DFT results

Crystal & Space group & System & Functional & Remark & Result & experiment \\
\hline
2H-WSe2 & P63/mmc & - & PBE+D3(BJ) & - & static dielectric constant 13.3 & static permittivity 16 (in the basal plane) \\
trigonal AlGa$_{2}$BN$_{4}$ & No. 156 & - & DFT (PBEsol) & - & lattice parameter a 3.020 angstrom; lattice parameter c 9.909 angstrom; mass density 4.948 g/cc; mean nearest-neighbour (NN) spacing 1.779 angstrom; shortest center-to-vertex distance in the Al coordination polyhedron 1.865 angstrom; longest Al bond length in the first coordination shell 1.867 angstrom & - \\
orthorhombic Nb$_{3}$TaN$_{4}$ & No. 65 & - & DFT (PBE) & - & lattice parameter a 6.243 angstrom; unit-cell edge length b 8.839 angstrom; lattice parameter c 3.130 angstrom; mass density 9.915 g/cc; mean nearest-neighbour (NN) spacing 2.198 angstrom & - \\
orthorhombic SnPd$_{2}$Ge & No. 31 & -2% [100] uniaxial strain & TPSS & - & electronic DOS in a window of about ±0.2 eV centered on the Fermi energy 0.249 states/eV per atom & - \\
tetragonal CuS & No. 131 & - & r2SCAN+D4 & - & electronic DOS in a window of about ±0.2 eV centered on the Fermi energy 0.382 states/eV per atom; average electron speed at the Fermi level 6.342 10⁵ m/s & - \\
Mo4S3Se3Te2 & P3m1 & - & PET-OMat-S+D3(BJ) (machine-learned potential) & without LO-TO splitting & highest-frequency Γ mode without LO–TO splitting 443 1/cm & - \\
hexagonal WVN$_{2}$ & No. 187 & - & DFT (PBE) & - & lattice parameter a 2.830 angstrom; lattice parameter c 5.503 angstrom; mass density 11.43 g/cc; mean nearest-neighbour (NN) spacing 2.126 angstrom & - \\
β-Ga$_{2}$O$_{3}$ & No. 12 & ε = +3% along [010], all other strain components zero & DFT (PBEsol) & - & calculated minimum direct band gap 1.680 eV & unstrained Ga2O3 (β, C2/m): smallest direct gap 4.9 eV (ARPES) \\
hexagonal TiO$_{2}$ & No. 181 & under biaxial strain of -3% in the (0001) plane, other dimensions fixed & DFT (PBEsol) & - & mean nearest-neighbour (NN) spacing 1.786 angstrom; shortest center-to-vertex distance in the O coordination polyhedron 1.786 angstrom; longest O bond length in the first coordination shell 1.786 angstrom & - \\
tetragonal Ba$_{2}$Na$_{2}$H$_{3}$F$_{3}$ & No. 115 & - & GW (G₀W₀@PBE) & - & calculated bandgap energy 5.61 eV & - \\
monoclinic Ni$_{4}$SiGe$_{3}$ & No. 8 & -2.4% [100] uniaxial strain & PET-OMat-S (machine-learned potential) & - & atomic volume 13.2 Å³/atom & - \\
demicheleite-(Cl) (BiSCl) & - & -4.5% [010] uniaxial strain & PBEsol+D3(BJ) & - & directional harmonic mean hole mass ⟨1/m$_{h}$*⟩⁻¹ 0.707 m₀ & - \\
tetragonal Pd$_{2}$SrAs$_{2}$ & No. 139 & - & r2SCAN meta-GGA & without LO-TO splitting & highest-frequency Γ mode without LO–TO splitting 197 1/cm & - \\
Hf2CN & R-3m & - & DFT (PBEsol) & - & lattice parameter a 3.219 angstrom; lattice parameter c 15.77 angstrom; mass density 13.49 g/cc; mean nearest-neighbour (NN) spacing 2.271 angstrom; shortest center-to-vertex distance in the C coordination polyhedron 2.267 angstrom; longest C bond length in the first coordination shell 2.267 angstrom & - \\
infinite-layer FeCaO$_{2}$ & No. 123 & - & DFT (PBEsol) & - & formation energy per atom -2.10 eV per atom & - \\
orthorhombic CoFeF$_{2}$Cl$_{2}$ & No. 65 & - & DFT (PBE) & - & magnetization M 0.23 μB per atom & - \\
trigonal ZnBeS$_{2}$ & No. 156 & - & GW (G₀W₀@PBE) & - & calculated minimum direct band gap 4.396 eV & - \\
rhombohedral ZnMg$_{6}$O$_{7}$ & No. 166 & +1% [11$\bar{2}$0] uniaxial strain & MACE-MPA-0 (machine-learned potential) & - & atomic volume 9.8 Å³/atom & - \\
trigonal Ti$_{2}$YLaO$_{6}$ & No. 164 & - & DFT (PBE) & - & atomic volume 13.7 Å³/atom & - \\
SnMgGe2N4 & Cm & +2.4% biaxial strain in the (001) plane, other dimensions held & DFT (PBE) & doubtful: the k-points may have missed a band edge, or a crossing of bands & m$_{e}$* 0.57 m₀ & - \\
cubic perovskite BaCrO3 & Pm-3m & - & DFT-LDA & not the ground state; doubtful: it includes the strain energy of another functional's geometry & formation energy per atom -2.64 eV per atom & - \\
orthorhombic Al$_{3}$Cu & No. 65 & - & r2SCAN meta-GGA & - & electronic DOS in a window of about ±0.2 eV centered on the Fermi energy 0.336 states/eV per atom; average electron speed at the Fermi level 10.59 10⁵ m/s & - \\
KLiTa2O6 & R3 & at 1.5 GPa & SevenNet-l3i5+D3(BJ) (machine-learned potential) & - & atomic volume 12.2 Å³/atom & - \\
triclinic SnGeSb$_{4}$Se$_{8}$ & No. 1 & - & GLLB-SC & - & directional harmonic mean hole mass ⟨1/m$_{h}$*⟩⁻¹ 0.203 m₀ & - \\